Calculations on CaCu4Ni2 (101) in I4/mmm (11.3 Å film) with vdW-DF-cx yield a WF of 4.48 eV.

Calculations on SnGe2 in Cm with PBEsol (remark: doubtful: the average over energy may be far from the value at the Fermi level itself, and can even change the other way) yield a density of electronic states g(E) within roughly 0.4 eV on either side of the Fermi level of 0.139 states/eV per atom.

Calculations on a neutral missing Be atom (V_Be) (site 2 of 3) in Be3HgTe6Zn2 in P3m1 (36-atom cell, from the pure elements) with r2SCAN yield a defect formation energy of 1.56 eV.

With PBEsol, we obtain for Eu substituting for Ba (Eu_Ba) in AlAu6Ba2Mg in R-3m (1 in 6) an a of 6.851 Å, a unit cell dimension c of 17.92 Å, an average nearest-neighbor distance at the 16-coordinate dopant site of 3.693 Å and a volumetric strain based on volume per atom of -0.790 %.

Calculations on Bi substituting for Pb (Bi_Pb) (site 2 of 2) in CdPb4Te5 in C2/m (1 in 12) with PBEsol (remark: doubtful: the k-mesh, or the interpolation on it, may be too coarse) yield a calculated width of the largest electronic gap close to E_F of 0.293 eV.

Calculations on ScRuIn in P-62m with PET-MAD-S 1.6 (machine-learned potential) (remark: without LO-TO splitting) yield a maximum zone-center phonon frequency (no LO-TO splitting) of 238 cm-1.

With r2SCAN+D3(BJ), we obtain for Br substituting for N (3-fold site) in W2N3 in P63/mmc (1 in 24) a density of electronic states g(E) within roughly 0.4 eV on either side of the Fermi level of 0.305 states/eV per atom.

With BEEF-vdW, we obtain for Ba substituting for Ta in theta-TaN in P-6m2 (1 in 18) (remark: doubtful: it includes the strain energy of another functional's geometry) a substitutional energy of 7.61 eV.

With PET-OMAD-S (machine-learned potential), we obtain for GaIn3N6Sc2 in C2/m a V/N of 11.6 Å3/atom.

With HSE03, we obtain for BaCaSn (001) in Pnma (14.3 Å film) (remark: doubtful: it includes the strain energy of another functional's geometry) a surface formation energy of 0.56 J m⁻².

Calculations on the neutral C interstitial (C_i) in H5La2 in I4_1/amd (28-atom cell, H-rich) with mBEEF (remark: doubtful: it includes the strain energy of another functional's geometry) yield a defect formation energy of 0.83 eV.

With LDA, we obtain for TlSe-type InKS2 in I4/mcm an average electron effective mass of 0.26 m0.